Calculations on the reaction OMe* + aniline → NHPh* + MeOH on α-cristobalite SiO2(101) surface with 4.9 OCH3 groups per nm² (lateral cell area: 1.63 nm²) with rev-vdW-DF2//r2SCAN+rVV10 (remark: r2SCAN+rVV10 missed its lab check on barriers) yield an activation barrier (from the adsorbed state) of 1.96 eV and a transition-state energy (relative to the separated reactants) of 1.40 eV.

With r2SCAN+rVV10, we obtain for the reaction H2O → OH* + H* (dissociative adsorption) on Mo(110)-(2×1)-O surface (0.5 ML, threefold hollow sites) (1.12 nm² slab cell) (remark: this method missed its lab check on barriers) an activation barrier (from the adsorbed state) of 0.32 eV, a transition-state energy (relative to the separated reactants) of -0.46 eV and a reverse barrier of 0.56 eV.